Computed values

[DFT-PBEsol] Nb- and N-doped o-HfO2 (Pca2₁), Nb on 6.25% of cation sites and N on 3.12% of anion sites, σ = 0, Hf30Nb2O62N2 SQS (one configuration), monodomain, direction 1 = longest axis, direction 3 = +P defined from the fluorite structure (remark: not checked against measurements): elastic constant C11 = 383 GPa, elastic constant C22 = 397 GPa, elastic constant C33 = 394 GPa, elastic constant C23 = 132 GPa, elastic constant C13 = 116 GPa, elastic constant C12 = 146 GPa